Computed values

Crystal & Symmetry & Method & Remark & Calculated blueshift of the absorption onset from the bandgap [eV] & Direct-transition absorption onset at α = 10 × 10⁴ cm⁻¹ [eV] & Direct optical absorption coefficient α at λ = 589 nm [per μm] & Ideal PCE at 0.5 μm absorber thickness (direct transitions only) [%] \\
\hline
CeHfV2O6 & P1 & r2SCAN+U shifted to the HSE06 gap & - & 0.06 & 2.46 & 0.00 & 13.3 \\
Pa₂BrCl₈ & No. 12 & r2SCAN+rVV10 shifted to the HSE06 gap & - & 0.01 & 0.85 & 0.34 & 11.8 \\
PbNiIO₆ & No. 149 & r2SCAN shifted to the HSE06 gap & - & 0.03 & 1.97 & 16 & 25.5 \\
AlGeI & Cmcm & r2SCAN+rVV10 shifted to the HSE06 gap & - & 1.18 & 2.75 & 0.84 & 10.6 \\
Ba₄Cu₂Sc₂O₉ & No. 69 & r2SCAN shifted to the HSE06 gap & - & 0.08 & 2.59 & 0.00 & 13.3 \\
CaMgSn₂Se₄ & No. 10 & r2SCAN+rVV10 shifted to the HSE06 gap & - & 0.89 & 2.59 & 4.1 & 15.0 \\
Rb₂CeSnSe₄ & No. 10 & r2SCAN+rVV10 shifted to the HSE06 gap & - & 0.14 & 1.32 & 2.0 & 23.6 \\
Li₂Tl₂GeTe₄ & No. 42 & r2SCAN+rVV10 shifted to the HSE06 gap & - & 0.51 & 2.03 & 13 & 19.5 \\
RbCu₂SnCl₈ & No. 2 & r2SCAN+rVV10 shifted to the HSE06 gap & - & 0.06 & 1.11 & 0.97 & 22.1 \\
Tl₂CeNdS₄ & No. 10 & r2SCAN+rVV10 shifted to the HSE06 gap & 4f levels left out & 0.35 & 4.73 & 0.00 & 6.3 \\
Ca₂SnSe₄ & No. 65 & r2SCAN+rVV10 shifted to the HSE06 gap & - & 0.22 & 2.68 & 4.2 & 27.3 \\
BaSc₂Te₄ & No. 62 & r2SCAN+rVV10 shifted to the HSE06 gap & - & 0.60 & 2.12 & 9.4 & 18.3 \\
C₂₆H₂₀B₂Cl₂N₄O₄ & No. 2 & r2SCAN+rVV10 shifted to the HSE06 gap & - & 0.03 & 2.91 & 1.1 & 20.6 \\
Rb₂PuBr₆ & No. 128 & r2SCAN+rVV10 shifted to the HSE06 gap & - & 0.21 & 3.28 & 0.00 & 13.6 \\
Th₂N₂Se & No. 194 & r2SCAN shifted to the HSE06 gap & - & 0.60 & 4.01 & 0.00 & 6.6 \\
SrIr₄In₂Ge₄ & No. 121 & r2SCAN shifted to the HSE06 gap & - & 0.48 & 1.18 & 24 & 9.2 \\
Ag₆HgF₈ & No. 148 & r2SCAN shifted to the HSE06 gap & - & 0.08 & 3.39 & 2.9 & 25.0 \\
C₆H₆Br₂Cl₂CuN₄ & No. 15 & r2SCAN+rVV10 shifted to the HSE06 gap & - & 0.04 & 2.71 & 0.00 & 8.3 \\
In₂GeIBrCl₂ & No. 107 & r2SCAN+rVV10 shifted to the HSE06 gap & - & 0.02 & 2.88 & 8.1 & 24.1 \\
CsBaMnS₄ & No. 11 & r2SCAN+rVV10 shifted to the HSE06 gap & - & 0.08 & 1.66 & 9.3 & 31.5 \\
Tl₃LaY₂Te₆ & No. 12 & r2SCAN+rVV10 shifted to the HSE06 gap & - & 1.31 & 2.95 & 0.020 & 5.5 \\
BiGaS₃ & No. 40 & r2SCAN+rVV10 shifted to the HSE06 gap & - & 0.30 & 3.19 & 0.00 & 8.6 \\
C6H18FeHgN4S5Sb2 & P-1 & r2SCAN+rVV10 shifted to the HSE06 gap & - & 0.42 & 3.96 & 0.00 & 3.7 \\
ZnNiCoO(PO₄)₂ & No. 62 & r2SCAN+U shifted to the HSE06 gap & - & 0.35 & 2.14 & 6.3 & 21.2 \\